According to r2SCAN+rVV10//rev-vdW-DF2, the reaction MoCp(CO)2(NO)* → Mo(cyclo[CCHCHCHCH])(CO)2(NO)* + H* on Mo(110) precovered with 4.6 NH per nm² (slab cell with a surface area of 1.75 nm²) (remark: the same calculation in rev-vdW-DF2 missed its lab check on clean surfaces' barriers; the barrier may be far too high, as the path may not begin at the reactant's lowest pose) has an energy of the transition state relative to the gas-phase reactant of -4.66 eV and an energy of the transition state less that on the clean surface, both relative to the gas of 0.05 eV.
According to transition-state theory on r2SCAN+rVV10, the etch step (*O)3SiF + H2O(g) → (*O)2SiF(OH) + *OH (H2O breaking the Si-O back bond; biaxially strained by -4%) on OH-terminated SiO2(101) (α-cristobalite, single silanols, 4.9 OH nm⁻²) (A_cell = 1.50 nm²) (remark: this method missed its lab check on barriers) has a log10 of the rate of crossing the barrier in s⁻¹ (from the gas at 1 Torr, per free site, 250 °C) of -8.4, a log10 of the rate of crossing the barrier in s⁻¹ (from the gas at 1 Torr, per free site, 600 °C) of -4.2, a log10 of the rate constant of crossing the barrier in s⁻¹ (from the adsorbed state, 25 °C) of -16.8, a log10 of the rate constant of crossing the barrier in s⁻¹ (from the adsorbed state, 250 °C) of -4.5 and a log10 of the rate constant of crossing the barrier in s⁻¹ (from the adsorbed state, 600 °C) of 2.0.
At the r2SCAN ΔSCF level, the Hf_Y-Ge_Y complex in cubic Y2O3 [Ia-3, no. 206] (charge 0, on the Y site with 6 O at 2.28 Å and the Y site with 6 O at 2.25 to 2.33 Å, atom: Ge with 3 O at 2.00 to 2.05 Å, part of the defect) (remark: such values missed their lab check) shows a core-level Ge 2p binding-energy shift (relative to Ge on Y's site at charge +1) of -1.58 eV, an initial-state part of the Ge 2p shift (relative to Ge on Y's site at charge +1) of -1.47 eV and a final-state (screening) part of the Ge 2p shift (relative to Ge on Y's site at charge +1) of -0.11 eV.
According to r²SCAN, an In atom (with a share of the trapped electrons; neighbours O at 2.08, 2.28, 2.34 and 2.40 Å; nearest metal Ga at 2.79 Å; 4.92 Å from the defect) at interstitial H (charge -1; as a hydroxyl; nearest metals Ga at 2.3 Å, Ga at 2.6 Å, Zn at 2.6 Å, Ga at 2.7 Å and In at 2.9 Å) in a-In–Ga–Zn–O with cation ratio In:Ga:Zn = 3:2:1 (remark: not checked against measurements; a learned potential made the glass; it may ionize in a larger cell; metals trap two of the electrons, and in HSE06 such forms are almost never as stable as charge +1; without the cell's charged background, about 0.2 eV higher per unit of positive charge; with the core hole its sign may differ) has an initial-state In 1s binding-energy shift (relative to its element's mean in the defect-free film) of 0.28 eV and an initial-state In 1s binding-energy shift (relative to the same atom without the defect) of -0.20 eV.
At the RPBE//rev-vdW-DF2 level, the bond scission step Si2H6* → SiH3SiH2* + H* on the Co/Si-terminated (100) facet of CoSi at an initial coverage of 8.5 Cl* per nm² (slab cell with a surface area of 1.17 nm²) (remark: not checked against measurements; the surface itself rearranges; it may split as it lands; the layer rearranges into a higher form than its reference, and a lower one may exist) shows a reaction energy (each species adsorbed separately) of 2.06 eV.
At the RPBE on rescaled r2SCAN geometries level, an unsupported (110) film with a thickness of 0.72 nm, made of cubic ScAl [Pm-3m, no. 221] (3-atomic-layer-thick film) (remark: not checked against measurements) shows an excess energy over the bulk crystal (0 K) of 0.419 eV/atom and an excess energy per nominal surface area (0 K) of 1.22 J/m².
According to r²SCAN, a Ga atom (bonded to 5 O; 3.70 Å from the defect) at interstitial H (charge -1; as H on metal; nearest metals Zn at 1.8 Å, Ga at 1.8 Å, Zn at 2.2 Å, Zn at 2.5 Å and Zn at 2.7 Å) in amorphous In-Ga-Zn oxide (In:Ga:Zn = 1:1:4) (remark: not checked against measurements; a learned potential made the glass; usually not the lowest form at this charge; without the cell's charged background, about 0.2 eV higher per unit of positive charge; with the core hole its sign may differ) has an initial-state Ga 1s binding-energy shift (relative to its element's mean in the defect-free film) of 0.06 eV and an initial-state Ga 1s binding-energy shift (relative to the same atom without the defect) of -0.04 eV.
According to r²SCAN, the (112)[1-10] symmetric tilt grain boundary in C11b WSi2 (pulled along its normal at 0 K with the lateral lattice held, 42-site bicrystal 4.5 Å across at its narrowest with boundaries 14 Å apart, 450 eV cutoff, strain counted from the clean bicrystal's length) has a distance between the Si-W neighbours that the load stretches most (at the highest stress) of 3.28 Å, a radius of the largest void, to the nearest nucleus (at the highest stress) of 2.5 Å and a largest lateral slip between neighbouring atoms (at the highest stress) of 0.2 Å.
According to r2SCAN-D4//rev-vdW-DF2, the transfer of BiF5 from the crystal to the gas phase (chain structure, space group I4/m, 1 formula unit per primitive cell) (remark: the same calculation in rev-vdW-DF2 missed its lab check on differences between like compounds; the crystal's bond lengths may be wrong, to judge by measurements) has a static sublimation energy (no vibrations) of 114.8 kJ/mol, a sublimation enthalpy at 298 K of 110.1 kJ/mol and a D4 dispersion part of the static sublimation energy of 24.5 kJ/mol.
At the rev-vdW-DF2 level, the band of the bend of OH bonded to two Hf (the lower in wavenumber of 2 such; 2 modes per cell) at the reacting site before the step O-H* + SiCl4 → O-SiCl3* + HCl on (-111) facet of monoclinic HfO2 hydroxylated to 2.3 terminal and 2.3 bridging OH sites per nm² (1.3 nm² per periodic cell) (remark: such values missed their lab check in r2SCAN+rVV10) shows a harmonic wavenumber (intensity-weighted mean) of 939 cm-1.
At the ωB97X-D3(BJ) level, gas-phase ligand exchange between PtHF5 and AlH3 to form PtH2F4 and AlH2F (remark: a species has a lower, rearranged form) shows a reaction entropy at 298 K and 1 bar of 13.9 J/(mol K) and a zero-point contribution to the reaction enthalpy of 9.4 kJ/mol.
At the r²SCAN level, DB_As (back bonds to 2 Ga + 1 Al) near the Al2O3/GaAs interface on the As-terminated (001) face of GaAs (1.0 Å into the GaAs from interface 2, the lower As-terminated (001) face of GaAs against Al2O3, total charge 0, reaction: As-H + HF → As-F + H2) (remark: one path at one site in one model; an end point may not be fully relaxed; the path dips below its end; not checked against measurements) shows a reaction energy (final less initial state) of -0.07 eV.
At the r2SCAN+rVV10 level, the band of the bend of OH bonded to Si (the 2nd highest in wavenumber of 4 such; one mode per cell) at the reacting site after the step O-H* + Hf(NMe2)4 → O-Hf(NMe2)3* + HNMe2 on 4H-SiC(0001):OH (1 OH per top Si) (1.0 nm² per periodic cell) (remark: an idealized termination; the product may have lower forms) shows a share of the named motion in the band of 74 %.
According to r²SCAN, the point defect In_Al in luzonite Ga0.75Al0.25As (atomically ordered alloy) has a Bader charge of the In atom (defect charge 0) of 0.82 e.
According to HSE06-D3(BJ)//r2SCAN+rVV10, the etch step (*GeH)(*Si)2Si(OH) + HF(g) + HF(g) → (*Si)2SiF(OH) + *GeH2 + HF(g) (HF breaking the Si-Ge dimer bond, with a second HF as the proton's relay) on Si0.5Ge0.5(100), with OH on each dimer's Si and H on its Ge, on alternate sides of the row (at the Si that starts bonded to O at 1.66, Si at 2.35, Si at 2.36 and Ge at 2.47 Å, whose 2.47 Å bond breaks, 1.22 nm² cell) (remark: not checked against measurements; one random arrangement of the alloy) has a co-adsorption energy of both molecules before reaction (negative if bound) of -1.33 eV, a reaction energy (from the separated reactants to the separated products) of -1.32 eV, a reaction energy (from the separated reactants to the separated products, at the best site found) of -1.37 eV, a reaction energy (from the separated reactants to the adsorbed products, before desorption) of -1.72 eV and a desorption energy of the gaseous product of 0.41 eV.
According to LAK ΔSCF on r2SCAN geometries, an O atom (of a hydroxyl; neighbours In at 2.28 Å (which has 6 O), In at 2.36 Å (6 O), In at 2.53 Å (4 O); H at 0.995 Å; 0.99 Å from the defect) at interstitial H (charge -1; as a hydroxyl; nearest metals In at 2.4 Å, In at 2.7 Å, In at 2.7 Å, In at 2.8 Å and Zn at 2.8 Å) in non-crystalline In-Zn oxide of metal composition In:Zn = 2:1 (remark: a learned potential made the glass; the structure isn't a minimum in HSE06; it may ionize in a larger cell; metals trap two of the electrons, and in HSE06 such forms are almost never as stable as charge +1; without the cell's charged background, about 0.2 eV higher per unit of positive charge) has a core-level O 1s binding-energy shift (relative to its element's mean in the defect-free film) of 0.68 eV.
According to DD-PBE0 on r2SCAN geometries, one additional Ag atom in an amorphous SiOₓ network with x = 1.5 (EF = (E_VBM + E_CBM)/2) (remark: not checked against measurements; the glass is a bond-switching model) has a most stable charge state of 1 e.
According to PBEsol, Mn-segregated Ir(111)/Ti(0001) coincidence interface (interfacial solute density of one atom per 1.02 nm², 16:13 surface cells in coincidence at 13.9°, titanium layer strained by 2.7% and 2.7%) (remark: not checked against measurements; an idealized interface, with no sites tried inside the Ti; the interface's composition is only metastable; a lower structure may exist) has a segregation energy from a substitutional site in bulk Ir (negative if bound) (most stable site) of 0.02 eV.
According to r²SCAN, P_W in a-W50Si20N30 (sample mean, one value per site) (remark: not checked against measurements; a learned potential made the glass; some hops differ from the host atom's; some hops don't start from their lowest state; only 2 sites gave a value; sites were chosen for an easy hop of the host's atom) has a binding energy to a neighbouring W vacancy (positive if they attract) of 0.49 eV and an activation energy of the vacancy hop relative to W's own (barrier difference less binding) of -0.80 eV.
According to DLPNO-CCSD(T)/CBS//B3LYP-D4 plus ωB97M-V/SMD solvation, aqueous-phase rupture of the Hf–N linkage in HfF3-NH2, a molecular model of surface-oxidised hafnium nitride, by water alone (hydrolysis pathway, in pure water, 3 extra water molecules treated explicitly) (remark: this method missed its lab check; the metal has fewer neighbors than in many solids, so may react far more easily than its film; the metal may hold too few waters; ωB97M-V's barriers on metals are below measured ones) has a Gibbs energy barrier at 25 °C (largest rise from the reactants or any minimum reached first) of 45.9 kJ/mol and a log10 of the Eyring rate per bond in s⁻¹ (25 °C, in pure water) of 4.8.
According to r2SCAN+rVV10, an isolated Os adatom on monolayer-H-covered diamond(111), one H bonded to each top C atom (remark: this method missed its lab check on metal adatoms; one such structure, met by chance) has an adsorption energy from the free atom, once it has entered or rearranged the surface of -2.041 eV.
At the HSE06+D3(BJ) level, an O vacancy near the interface of amorphous Al2O3 on monolayer MoS2 (6.3 Å into the amorphous Al2O3 from interface 2, at a site bonded to 3 Al) (remark: one site in one model; this method missed its lab check) shows an isotropic Al-27 hyperfine coupling of the atom with the most spin (charge state +1) of 641.8 MHz.
According to PBEsol on HSE06 geometries, an N dangling bond (backed by two Si and one Al) (charge 0; spin moment 1 μB; 1.1 Å into the amorphous Si3N4 from the interface at the metal face (0001) of Al0.25Ga0.75N; nearest its centre are N at 0.0 Å, Si at 1.7 Å and Si at 1.8 Å) in a stack of Si3N4 on the polar faces of Al0.25Ga0.75N (remark: atoms' shifts narrowly missed their lab check; one small model of the interface; the carrier is trapped on other atoms nearby) has an initial-state N 1s binding-energy shift caused by the defect (one atom 0.0 Å from the defect's centre) of -1.25 eV, an initial-state Si 2p binding-energy shift caused by the defect (one atom 1.7 Å from the defect's centre) of -0.23 eV, an initial-state Si 2p binding-energy shift caused by the defect (one atom 1.8 Å from the defect's centre) of -0.41 eV, an initial-state Al 2p binding-energy shift caused by the defect (one atom 1.9 Å from the defect's centre) of -0.24 eV, an initial-state N 1s binding-energy shift caused by the defect (one atom 2.6 Å from the defect's centre) of 0.81 eV and an initial-state N 1s binding-energy shift caused by the defect (one atom 2.8 Å from the defect's centre, the lower in value of 2 sorts there) of -0.13 eV.
According to r2SCAN+rVV10, the reaction O-H* + BMe3 → O-BMe2* + CH4 (first ligand exchange) on hydroxylated α-Al2O3(0001) surface bearing 15.3 bridging OH per nm² (A_cell = 1.37 nm²) has a computed gap of the thin slab with its surface states (before the step) of 4.98 eV and a computed gap of the thin slab with its surface states (after the step, with any gaseous product gone) of 5.06 eV.